crystal  symmetry  functional  shear modulus [GPa]  Young's modulus [GPa]
PtK4O5  C2  DFT (r2SCAN)  16  41
Al3Be2Mg2Li3S10  I-42d  DFT (r2SCAN)  30  76
Na3CdOF3  P4/mmm  DFT (r2SCAN)  40  103
Gd2Ni2O7  Fd-3m  DFT (r2SCAN)  107  272